{"compound": "Pd2 Ru1 Se2", "space_group": "Ibam", "method": "HSE06", "computed VBM–CBM gap [eV]": 0.00}